crystal & case & theory & minimum Ti–OH Wiberg bond order & highest WBI among the Ti–OH bonds & minimum Ti–water Wiberg bond order & highest Wiberg bond index (WBI) between Ti and a coordinated water molecule \\
\hline
aqueous [Ti(OH)3(H2O)3] complex & S = 1/2 state in an octahedral environment & ωB97M-V/SMD//B3LYP-D4 with no outer waters & 0.66 & 0.72 & 0.18 & 0.29 \\